amorphous InGaZnO_x (In/Ga/Zn molar ratio 2/1/1), O atom (bonded to 2 In and 2 Ga; 3.92 Å from the defect) at an O vacancy holding one H (charge -1; as H on metal; the missing O was bonded to 3 In and 1 Zn; nearest metals Ga at 1.6 Å, In at 1.7 Å, In at 2.4 Å, Zn at 3.0 Å and In at 3.6 Å) by LAK on r²SCAN geometries (remark: such values missed their lab check; a learned potential made the glass; metals trap two of the electrons, and in HSE06 such forms are almost never as stable as charge +1) → ¹⁷O quadrupolar coupling constant C_Q -2.57 MHz
amorphous In-Ga-Zn oxide (In:Ga:Zn = 3:1:2), O atom (bonded to 3 In and 1 Zn; 3.76 Å from the defect) at interstitial H (charge -1; as H on metal; nearest metals Zn at 1.6 Å, Zn at 1.7 Å, Ga at 3.1 Å, In at 3.3 Å and In at 3.3 Å) by HSE06 on r²SCAN geometries (remark: such values missed their lab check; a learned potential made the glass; usually not the lowest form at this charge) → ¹⁷O quadrupolar coupling constant C_Q 1.45 MHz
amorphous InGaZnO_x (In/Ga/Zn molar ratio 5/1/6), O atom (bonded to 2 In and 1 Ga at 1.87 to 2.23 Å), melt-quench model no. 4, without defects by DFT (r2SCAN) (remark: such values missed their lab check; a learned potential made the glass) → ¹⁷O quadrupolar coupling constant C_Q 5.07 MHz, quadrupolar asymmetry parameter ηQ 0.50
amorphous InGaZnO₄, O atom (bonded to 1 In and 2 Ga; 3.95 Å from the defect) at an O vacancy holding two H (charge 0; as two H on metals; the missing O was bonded to 1 In, 1 Ga and 1 Zn; nearest metals Ga at 1.9 Å, Zn at 2.3 Å, In at 2.5 Å, Ga at 2.8 Å and Ga at 3.1 Å) by DFT (r2SCAN) (remark: such values missed their lab check; a learned potential made the glass; includes a lasting rearrangement of the glass) → ¹⁷O quadrupolar coupling constant C_Q 4.23 MHz, quadrupolar asymmetry parameter ηQ 0.12
amorphous InGaZnO_x (In/Ga/Zn molar ratio 5/1/3), O atom (bonded to 1 Ga and 2 Zn; 2.90 Å from the defect) at interstitial H (charge -1; as H on metal; nearest metals In at 2.0 Å, In at 2.1 Å, In at 2.3 Å, Zn at 2.8 Å and Ga at 3.4 Å) by HSE06 on r²SCAN geometries (remark: such values missed their lab check; a learned potential made the glass; usually not the lowest form at this charge) → ¹⁷O quadrupolar coupling constant C_Q 4.93 MHz
amorphous InGaO_x (In/Ga = 3/1), O atom (bonded to 1 In and 2 Ga; 3.41 Å from the defect) at an O vacancy holding two H (charge 0; as two H on metals; the missing O was bonded to 1 In and 2 Ga; nearest metals Ga at 1.9 Å, Ga at 2.0 Å, In at 2.3 Å, In at 3.2 Å and Ga at 3.2 Å) by HSE06 on r²SCAN geometries (remark: such values missed their lab check; a learned potential made the glass) → ¹⁷O quadrupolar coupling constant C_Q 6.30 MHz
amorphous InGaZnO_x (In/Ga/Zn molar ratio 10/1/1), O atom (bonded to 3 In and 1 Zn; 3.26 Å from the defect) at interstitial H (charge -1; as a hydroxyl; nearest metals In at 2.6 Å, Ga at 2.7 Å, In at 2.7 Å, In at 3.1 Å and Zn at 3.2 Å) by HSE06 on r²SCAN geometries (remark: such values missed their lab check; a learned potential made the glass; metals trap two of the electrons, and in HSE06 such forms are almost never as stable as charge +1; includes a lasting rearrangement of the glass) → ¹⁷O quadrupolar coupling constant C_Q 2.03 MHz
amorphous In-Ga-Zn oxide (In:Ga:Zn = 1:1:2), O atom (bonded to 2 In and 2 Zn; 3.07 Å from the defect) at interstitial H (charge -1; as H on metal; nearest metals Zn at 1.7 Å, Zn at 1.7 Å, Zn at 2.7 Å, In at 2.9 Å and Zn at 3.0 Å) by LAK on r²SCAN geometries (remark: such values missed their lab check; a learned potential made the glass; usually not the lowest form at this charge) → ¹⁷O quadrupolar coupling constant C_Q -3.17 MHz
amorphous GaZnO_x (Ga/Zn = 1/1), O atom (bonded to 1 Ga and 2 Zn at 1.83 to 1.96 Å), melt-quench model no. 2, without defects by r²SCAN with semicore states (remark: such values missed their lab check; a learned potential made the glass) → ¹⁷O quadrupolar coupling constant C_Q 5.50 MHz
amorphous InGaO_x (In/Ga = 1/1), O atom (bonded to 2 In and 1 Ga at 1.87 to 2.11 Å), melt-quench model no. 4, without defects by r²SCAN with semicore states (remark: such values missed their lab check; a learned potential made the glass) → ¹⁷O quadrupolar coupling constant C_Q 6.42 MHz
amorphous InGaZnO_x (In/Ga/Zn molar ratio 2/2/1), O atom (bonded to 2 Ga and 1 Zn at 1.81 to 1.99 Å), melt-quench model no. 8, without defects by HSE06 on r²SCAN geometries (remark: such values missed their lab check; a learned potential made the glass) → ¹⁷O quadrupolar coupling constant C_Q 5.20 MHz
amorphous GaZnO_x (Ga/Zn = 5/1), O atom (bonded to 3 Ga; 3.16 Å from the defect) (the higher in coupling of 2 such) at interstitial H (charge +1; as a hydroxyl; nearest metals Ga at 2.5 Å, Ga at 2.5 Å, Zn at 2.6 Å, Zn at 2.9 Å and Ga at 3.1 Å) by DFT (r2SCAN) (remark: such values missed their lab check; a learned potential made the glass) → ¹⁷O quadrupolar coupling constant C_Q 4.43 MHz, quadrupolar asymmetry parameter ηQ 0.28
amorphous InZnO_x (In/Zn = 1/2), O atom (bonded to 2 In and 2 Zn at 1.92 to 2.20 Å), melt-quench model no. 2, without defects by LAK on r²SCAN geometries (remark: such values missed their lab check; a learned potential made the glass) → ¹⁷O quadrupolar coupling constant C_Q -3.67 MHz
amorphous InGaZnO_x (In/Ga/Zn molar ratio 3/2/1), O atom (bonded to 3 In and 1 Ga at 1.95 to 2.37 Å), melt-quench model no. 1, without defects by HSE06 on r²SCAN geometries (remark: such values missed their lab check; a learned potential made the glass) → ¹⁷O quadrupolar coupling constant C_Q 2.27 MHz
amorphous InGaZnO_x (In/Ga/Zn molar ratio 2/3/1), O atom (neighbours Ga at 1.79 Å (which has 4 O), Ga at 2.00 Å (5 O), In at 2.13 Å (5 O); 2.48 Å from the defect) at interstitial H (charge -1; as H on metal; nearest metals Ga at 1.8 Å, In at 2.0 Å, Ga at 2.8 Å, Ga at 3.0 Å and Ga at 3.2 Å) by LAK on r²SCAN geometries (remark: such values missed their lab check; a learned potential made the glass; usually not the lowest form at this charge; the sign means little, as η is near 1) → ¹⁷O quadrupolar coupling constant C_Q -3.79 MHz, quadrupolar asymmetry parameter ηQ 0.92
amorphous In-Ga-Zn oxide (In:Ga:Zn = 4:2:3), O atom (bonded to 2 In and 2 Zn at 1.96 to 2.21 Å), defect-free, quenched sample 4 by r²SCAN with semicore states (remark: such values missed their lab check; a learned potential made the glass) → ¹⁷O quadrupolar coupling constant C_Q 2.82 MHz
amorphous Ga₂O₃, O atom (bonded to 3 Ga at 1.91 to 2.04 Å), melt-quench model no. 4, without defects by HSE06 on r²SCAN geometries (remark: such values missed their lab check; a learned potential made the glass) → ¹⁷O quadrupolar coupling constant C_Q 4.52 MHz
amorphous In₂O₃, O atom (bonded to 4 In; 3.48 Å from the defect) at interstitial H (charge +1; as a hydroxyl; nearest metals In at 2.5 Å, In at 2.6 Å, In at 2.7 Å, In at 2.7 Å and In at 2.7 Å) by HSE06 on r²SCAN geometries (remark: such values missed their lab check; a learned potential made the glass) → ¹⁷O quadrupolar coupling constant C_Q -2.52 MHz
amorphous In-Ga-Zn oxide (In:Ga:Zn = 1:4:1), O atom (bonded to 1 In and 2 Ga; 3.75 Å from the defect) at an O vacancy (charge +2; the missing O was bonded to 1 In and 2 Ga; nearest metals Ga at 1.7 Å, Ga at 2.1 Å, In at 2.8 Å, Zn at 3.0 Å and Ga at 3.4 Å) by LAK on r²SCAN geometries (remark: such values missed their lab check; a learned potential made the glass) → ¹⁷O quadrupolar coupling constant C_Q 4.91 MHz
amorphous InGaZnO_x (In/Ga/Zn molar ratio 1/3/2), O atom (neighbours Ga at 1.86 Å (which has 3 O), Zn at 2.08 Å (4 O), In at 2.29 Å (6 O), In at 2.47 Å (6 O); 2.44 Å from the defect) at an O vacancy holding one H (charge +1; as H on metal; the missing O was bonded to 1 In and 3 Ga; nearest metals Ga at 1.6 Å, Ga at 2.3 Å, In at 2.4 Å, Ga at 2.5 Å and Ga at 3.1 Å) by HSE06 on r²SCAN geometries (remark: such values missed their lab check; a learned potential made the glass) → ¹⁷O quadrupolar coupling constant C_Q -1.38 MHz, quadrupolar asymmetry parameter ηQ 0.69
amorphous InZnO_x (In/Zn = 1/3), O atom (bonded to 2 In and 2 Zn; 3.30 Å from the defect) at interstitial H (charge +1; as a hydroxyl; nearest metals Zn at 2.4 Å, Zn at 2.5 Å, Zn at 2.5 Å, Zn at 2.5 Å and In at 2.6 Å) by HSE06 on r²SCAN geometries (remark: such values missed their lab check; a learned potential made the glass; the sign means little, as η is near 1) → ¹⁷O quadrupolar coupling constant C_Q 2.92 MHz
amorphous GaZnO_x (Ga/Zn = 1/2), O atom (bonded to 2 Ga and 1 Zn; to 3 Ga without the defect; 2.83 Å from the defect) at an O vacancy holding one H (charge +1; as H on metal; the missing O was bonded to 2 Ga and 2 Zn; nearest metals Ga at 1.7 Å, Zn at 2.5 Å, Zn at 2.7 Å, Zn at 3.4 Å and Ga at 3.6 Å) by DFT (r2SCAN) (remark: such values missed their lab check; a learned potential made the glass; includes a lasting rearrangement of the glass) → ¹⁷O quadrupolar coupling constant C_Q 5.11 MHz, quadrupolar asymmetry parameter ηQ 0.68